Simulation summary

## LiRhGe (lithium rhodium germanide) [No. 129]
PBEsol results
rise of pressure for each kelvin at fixed volume and 300 K by PBEsol: 2.39 MPa/K

## Cs2NbPb2Sn3 intermetallic [No. 63]
PBEsol results
rise of pressure for each kelvin at fixed volume and 300 K by PBEsol: 0.63 MPa/K

## calcite-type ScBO3 [No. 167]
PBEsol results
rise of pressure for each kelvin at fixed volume and 300 K by PBEsol: 2.50 MPa/K

## Ta2NbN3 (tantalum niobium nitride) [No. 189]
PBEsol results
rise of pressure for each kelvin at fixed volume and 300 K by PBEsol: 4.39 MPa/K

## ScSbTe [P4/nmm]
PBEsol results
rise of pressure for each kelvin at fixed volume and 300 K by PBEsol: 3.01 MPa/K

## Sc2Hf5O13 (scandium hafnium oxide) [No. 1]
PBEsol results
rise of pressure for each kelvin at fixed volume and 300 K by PBEsol: 5.51 MPa/K

## PrAcI6 (praseodymium actinium iodide) [No. 174]
PBEsol results
rise of pressure for each kelvin at fixed volume and 300 K by PBEsol: 1.48 MPa/K

## SrMoO4 (strontium molybdenum oxide) [No. 81]
PBEsol results
rise of pressure for each kelvin at fixed volume and 300 K by PBEsol: 2.69 MPa/K

## Cd2(CN2)F2 [No. 10]
PBEsol results
rise of pressure for each kelvin at fixed volume and 300 K by PBEsol: 0.93 MPa/K

## La8Ni4Al4I3 (lanthanum nickel aluminum iodide) [No. 187]
PBEsol results
rise of pressure for each kelvin at fixed volume and 300 K by PBEsol: 1.35 MPa/K

## zircon-type ScPO4 [No. 141]
PBEsol results
rise of pressure for each kelvin at fixed volume and 300 K by PBEsol: 2.47 MPa/K

## V4O7(OH) [No. 6]
PBEsol results
rise of pressure for each kelvin at fixed volume and 300 K by PBEsol: 4.71 MPa/K